First-principles data

We ran ωB97M-V/SMD//B3LYP-D4 with no outer waters on the aqueous conversion of [Co(H3SiO4)(H2O)5]⁺ (octahedral, quartet, ligand bound by 1 O, protonated at O ×3) to [Co(H3SiO4)(H2O)4]⁺ (trigonal bipyramidal, quartet, ligand bound by 1 O, protonated at O ×3) (balanced by liquid water; ligand, in any protonation state: silicate) (remark: not checked against measurements) and found that its standard Gibbs free energy change at 25 °C is 16.1 kJ/mol.

We ran PBE0-D3(BJ)/SMD//B3LYP-D4 with no outer waters on the aqueous conversion of [HfF2(OH)3(H2O)]⁻ (octahedral, singlet) to [HfF2(OH)3(H2O)2]⁻ (pentagonal bipyramidal, singlet) (balanced by liquid water) (remark: not checked against measurements) and found that its standard Gibbs free energy change at 25 °C is 35.1 kJ/mol.

When the aqueous conversion of [Fe(NH3)6]³⁺ (octahedral, doublet) to [Fe(NH3)6]³⁺ (octahedral, sextet) is calculated with r2SCAN-D4/SMD//B3LYP-D4 with no outer waters (remark: not checked against measurements), the standard Gibbs free energy change at 25 °C is 14.3 kJ/mol.

We ran LC-ωPBE-D3(BJ)/SMD//B3LYP-D4 with no outer waters on the aqueous conversion of [Hf(C2O4)(OH)3(H2O)]⁻ (distorted octahedral, singlet, ligand bound by 2 carboxyl O) to [Hf(C2O4)(OH)3]⁻ (trigonal bipyramidal, singlet, ligand bound by 2 carboxyl O) (balanced by liquid water; ligand, in any protonation state: oxalate) (remark: not checked against measurements) and found that its standard Gibbs free energy change at 25 °C is 17.5 kJ/mol.

We ran ωB97M-V/SMD//B3LYP-D4 with 12 explicit outer waters and a learned potential's vibrations on the formation of trigonal-bipyramidal [GaCl(OH)(H2O)3]⁺(aq) from octahedral [GaCl(OH)(H2O)4]⁺(aq) (both singlets) (balanced by liquid water) (remark: not checked against measurements; unsure by about 10 kJ/mol) and found that its standard Gibbs free energy change at 25 °C is 5.0 kJ/mol.

We ran ωB97M-V/SMD//B3LYP-D4 with no outer waters on the aqueous conversion of [Fe(C2H3O2)2(H2O)4]⁺ (octahedral, sextet, ligand bound by 2 carboxyl O) to [Fe(C2H3O2)2(H2O)3]⁺ (pentagonal bipyramidal, sextet, ligand bound by 4 carboxyl O) (balanced by liquid water; ligand, in any protonation state: acetate) (remark: not checked against measurements) and found that its standard Gibbs free energy change at 25 °C is -7.2 kJ/mol.

When the aqueous conversion of [Sb(C5H7O2)(OH)2] (seesaw, singlet, ligand bound by 2 carbonyl O) to [Sb(C5H7O2)(OH)2(H2O)] (square pyramidal, singlet, ligand bound by 2 carbonyl O) (balanced by liquid water; ligand, in any protonation state: acetylacetonate) is calculated with ωB97M-V/SMD//B3LYP-D4 with no outer waters (remark: not checked against measurements), the standard Gibbs free energy change at 25 °C is 13.9 kJ/mol.

We ran LC-ωPBE-D3(BJ)/SMD//B3LYP-D4 with no outer waters on the aqueous conversion of [SiO2F(OH)]²⁻ (tetrahedral, singlet) to [SiF(OH)5]²⁻ (octahedral, singlet) (balanced by liquid water) (remark: not checked against measurements) and found that its standard Gibbs free energy change at 25 °C is 31.6 kJ/mol.

When the aqueous conversion of [Zn(OH)(H2O)5]⁺ (octahedral, singlet) to [Zn(OH)(H2O)3]⁺ (tetrahedral, singlet) (balanced by liquid water) is calculated with ωB97M-V/SMD//B3LYP-D4 with no outer waters (remark: not checked against measurements), the standard Gibbs free energy change at 25 °C is 2.0 kJ/mol.

When the aqueous conversion of [CuBr(H2O)3] (distorted tetrahedral, singlet) to [CuBr(H2O)] (linear, singlet) (balanced by liquid water) is calculated with PBE0-D3(BJ)/SMD//B3LYP-D4 with no outer waters (remark: not checked against measurements), the standard Gibbs free energy change at 25 °C is -18.1 kJ/mol.

We ran LC-ωPBE-D3(BJ)/SMD//B3LYP-D4 with no outer waters on the aqueous conversion of [Pb(C2H7NO)(H2O)4]²⁺ (distorted pentagonal pyramidal, singlet, ligand bound by 1 alcohol OH and 1 amine N, protonated at coordinated alcohol O) to [Pb(C2H7NO)(H2O)3]²⁺ (square pyramidal, singlet, ligand bound by 1 alcohol OH and 1 amine N, protonated at coordinated alcohol O) (balanced by liquid water; ligand, in any protonation state: ethanolamine) (remark: not checked against measurements) and found that its standard Gibbs free energy change at 25 °C is -6.5 kJ/mol.

When the aqueous conversion of [Pb(C2H2N3)(H2O)3]⁺ (distorted seesaw, singlet, ligand bound by 1 ring N) to [Pb(C2H2N3)(H2O)4]⁺ (square pyramidal, singlet, ligand bound by 1 ring N) (balanced by liquid water; ligand, in any protonation state: 1,2,4-triazole) is calculated with ωB97M-V/SMD//B3LYP-D4 with no outer waters (remark: not checked against measurements), the standard Gibbs free energy change at 25 °C is 4.7 kJ/mol.

We ran r2SCAN-D4/SMD//B3LYP-D4 with no outer waters on the aqueous conversion of [Sn(SO4)(OH)2(H2O)3] (octahedral, singlet, ligand bound by 1 sulfuryl O) to [Sn(SO4)(OH)2(H2O)2] (octahedral, singlet, ligand bound by 2 sulfuryl O) (balanced by liquid water; ligand, in any protonation state: sulfate) (remark: not checked against measurements) and found that its standard Gibbs free energy change at 25 °C is 18.6 kJ/mol.

When the aqueous conversion of [Ge(C6H6O7)(OH)2(H2O)2] (octahedral, singlet, ligand bound by 1 alcohol O and 1 carboxyl O, protonated at carboxyl O ×2) to [Ge(C6H7O7)(OH)3] (trigonal bipyramidal, singlet, ligand bound by 1 alcohol O and 1 carboxyl O, protonated at carboxyl O ×3) (balanced by liquid water; ligand, in any protonation state: citrate) is calculated with ωB97M-V/SMD//B3LYP-D4 with 12 explicit outer waters and a learned potential's vibrations (remark: not checked against measurements; unsure by about 10 kJ/mol), the standard Gibbs free energy change at 25 °C is 8.0 kJ/mol.

We ran PBE0-D3(BJ)/SMD//B3LYP-D4 with no outer waters on the aqueous conversion of [Fe(C2H8NO)2(OH)2(H2O)2]³⁺ (octahedral, sextet, ligand bound by 2 alcohol OH, protonated at amine N ×2 and coordinated alcohol O ×2) to [Fe(C2H7NO)(C2H8NO)(OH)(H2O)3]³⁺ (octahedral, sextet, ligand bound by 1 alcohol O and 1 alcohol OH, protonated at amine N ×2 and coordinated alcohol O) (balanced by liquid water; ligand, in any protonation state: ethanolamine) (remark: not checked against measurements) and found that its standard Gibbs free energy change at 25 °C is -5.3 kJ/mol.

When the aqueous conversion of [CoCl(OH)(H2O)4]⁺ (octahedral, singlet) to [CoCl(OH)(H2O)4]⁺ (octahedral, quintet) is calculated with LC-ωPBE-D3(BJ)/SMD//B3LYP-D4 with no outer waters (remark: not checked against measurements; a closed shell was kept, though an open one is lower; a species may have a lower form), the standard Gibbs free energy change at 25 °C is 5.1 kJ/mol.

When the aqueous conversion of [VO(H3SiO4)(OH)2] (tetrahedral, singlet, ligand bound by 1 O, protonated at O ×3) to [VO2(H3SiO4)(H2O)3] (octahedral, singlet, ligand bound by 1 O, protonated at O ×3) (balanced by liquid water; ligand, in any protonation state: silicate) is calculated with ωB97M-V/SMD//B3LYP-D4 with 12 explicit outer waters and a learned potential's vibrations (remark: not checked against measurements; unsure by about 10 kJ/mol), the standard Gibbs free energy change at 25 °C is 14.0 kJ/mol.

We ran ωB97M-V/SMD//B3LYP-D4 with 12 explicit outer waters and a learned potential's vibrations on the aqueous conversion of [Ga(C4H4O4)(H2O)5]⁺ (octahedral, singlet, ligand bound by 1 carboxyl O) to [Ga(C4H5O4)(OH)(H2O)4]⁺ (octahedral, singlet, ligand bound by 1 carboxyl O, protonated at carboxyl O) (balanced by liquid water; ligand, in any protonation state: succinate) (remark: not checked against measurements; unsure by about 10 kJ/mol) and found that its standard Gibbs free energy change at 25 °C is 1.0 kJ/mol.

We ran ωB97M-V/SMD//B3LYP-D4 with 12 explicit outer waters and a learned potential's vibrations on the aqueous conversion of [Ni(H2P2O7)(H2O)5] (octahedral, triplet, ligand bound by 1 phosphoryl O, protonated at phosphoryl O ×2) to [Ni(H2P2O7)(H2O)4] (octahedral, triplet, ligand bound by 2 phosphoryl O, protonated at phosphoryl O ×2) (balanced by liquid water; ligand, in any protonation state: pyrophosphate) (remark: not checked against measurements; unsure by about 10 kJ/mol) and found that its standard Gibbs free energy change at 25 °C is 7.0 kJ/mol.

We ran r2SCAN-D4/SMD//B3LYP-D4 with no outer waters on the aqueous conversion of [Bi(NH3)2(OH)(H2O)3]²⁺ (roughly octahedral, singlet) to [Bi(NH3)2(OH)(H2O)]²⁺ (seesaw, singlet) (balanced by liquid water) (remark: not checked against measurements) and found that its standard Gibbs free energy change at 25 °C is 4.2 kJ/mol.

We ran r2SCAN-D4/SMD//B3LYP-D4 with no outer waters on the aqueous conversion of C6H7O7⁻ (singlet, protonated at alcohol O and carboxyl O ×2) to C6H7O7⁻ (singlet, closed by a hydrogen bond from an acidic OH to another of its oxygens, protonated at alcohol O and carboxyl O ×2) (ligand, in any protonation state: citrate) (remark: not checked against measurements) and found that its standard Gibbs free energy change at 25 °C is -24.2 kJ/mol.

When the aqueous conversion of [Hf(C3H2O4)(OH)4]²⁻ (octahedral, singlet, ligand bound by 2 carboxyl O) to [Hf(C3H2O4)(OH)4(H2O)]²⁻ (octahedral, singlet, ligand bound by 1 carboxyl O) (balanced by liquid water; ligand, in any protonation state: malonate) is calculated with LC-ωPBE-D3(BJ)/SMD//B3LYP-D4 with no outer waters (remark: not checked against measurements), the standard Gibbs free energy change at 25 °C is 39.1 kJ/mol.

When the aqueous conversion of [Co(H3SiO4)(OH)(H2O)4] (octahedral, quartet, ligand bound by 1 O, protonated at O ×3) to [Co(H3SiO4)(OH)(H2O)3] (trigonal bipyramidal, quartet, ligand bound by 1 O, protonated at O ×3) (balanced by liquid water; ligand, in any protonation state: silicate) is calculated with PBE0-D3(BJ)/SMD//B3LYP-D4 with no outer waters (remark: not checked against measurements), the standard Gibbs free energy change at 25 °C is -1.0 kJ/mol.

We ran PBE0-D3(BJ)/SMD//B3LYP-D4 with no outer waters on the aqueous conversion of [HfF(OH)3(H2O)2] (distorted octahedral, singlet) to [HfF(OH)3(H2O)] (trigonal bipyramidal, singlet) (balanced by liquid water) (remark: not checked against measurements) and found that its standard Gibbs free energy change at 25 °C is 11.5 kJ/mol.

When the aqueous conversion of [TaOCl(OH)3(H2O)]⁻ (octahedral, singlet) to [TaCl(OH)5]⁻ (octahedral, singlet) (balanced by liquid water) is calculated with ωB97M-V/SMD//B3LYP-D4 with 12 explicit outer waters and a learned potential's vibrations (remark: not checked against measurements; unsure by about 10 kJ/mol), the standard Gibbs free energy change at 25 °C is 8.0 kJ/mol.

We ran PBE0-D3(BJ)/SMD//B3LYP-D4 with no outer waters on the aqueous conversion of [MoO2(C6H6O7)(OH)]⁻ (distorted octahedral, singlet, ligand bound by 1 alcohol O and 2 carboxyl O, protonated at carboxyl O ×2) to [MoO2(C6H6O7)(OH)]⁻ (trigonal bipyramidal, singlet, ligand bound by 1 alcohol O and 1 carboxyl O, protonated at carboxyl O ×2) (ligand, in any protonation state: citrate) (remark: not checked against measurements) and found that its standard Gibbs free energy change at 25 °C is 15.2 kJ/mol.

When the aqueous conversion of [RuF(H2O)5]³⁺ (octahedral, triplet) to [RuF(H2O)5]³⁺ (octahedral, singlet) is calculated with ωB97M-V/SMD//B3LYP-D4 with no outer waters (remark: not checked against measurements), the standard Gibbs free energy change at 25 °C is 70.4 kJ/mol.

We ran PBE0-D3(BJ)/SMD//B3LYP-D4 with no outer waters on the aqueous conversion of [NbO(C2H3O2)(OH)2(H2O)] (distorted octahedral, singlet, ligand bound by 2 carboxyl O) to [NbO(C2H3O2)(OH)2(H2O)2] (octahedral, singlet, ligand bound by 1 carboxyl O) (balanced by liquid water; ligand, in any protonation state: acetate) (remark: not checked against measurements) and found that its standard Gibbs free energy change at 25 °C is 3.4 kJ/mol.

We ran PBE0-D3(BJ)/SMD//B3LYP-D4 with no outer waters on the aqueous conversion of [Mg(H2PO4)(H2O)5]⁺ (octahedral, singlet, ligand bound by 1 phosphoryl O, protonated at phosphoryl O ×2) to [Mg(H2PO4)(H2O)4]⁺ (trigonal bipyramidal, singlet, ligand bound by 1 phosphoryl O, protonated at phosphoryl O ×2) (balanced by liquid water; ligand, in any protonation state: phosphate) (remark: not checked against measurements) and found that its standard Gibbs free energy change at 25 °C is 10.4 kJ/mol.

When the aqueous conversion of [Zn(C2H3O2)2(H2O)4] (octahedral, singlet, ligand bound by 2 carboxyl O) to [Zn(C2H3O2)2(H2O)3] (octahedral, singlet, ligand bound by 3 carboxyl O) (balanced by liquid water; ligand, in any protonation state: acetate) is calculated with ωB97M-V/SMD//B3LYP-D4 with 12 explicit outer waters and a learned potential's vibrations (remark: not checked against measurements; unsure by about 10 kJ/mol), the standard Gibbs free energy change at 25 °C is 7.0 kJ/mol.

We ran LC-ωPBE-D3(BJ)/SMD//B3LYP-D4 with no outer waters on the aqueous conversion of [Cu(C2H4N4)(H2O)5]²⁺ (octahedral, doublet, ligand bound by 1 ring N, protonated at ring N) to [Cu(C2H4N4)(H2O)4]²⁺ (square pyramidal, doublet, ligand bound by 1 ring N, protonated at ring N) (balanced by liquid water; ligand, in any protonation state: 3-amino-1,2,4-triazole) (remark: not checked against measurements) and found that its standard Gibbs free energy change at 25 °C is 2.7 kJ/mol.

When the aqueous conversion of [Y(NH3)(OH)(H2O)6]²⁺ (dodecahedral, singlet) to [Y(NH3)(OH)(H2O)5]²⁺ (capped octahedral, singlet) (balanced by liquid water) is calculated with ωB97M-V/SMD//B3LYP-D4 with no outer waters (remark: not checked against measurements), the standard Gibbs free energy change at 25 °C is -0.2 kJ/mol.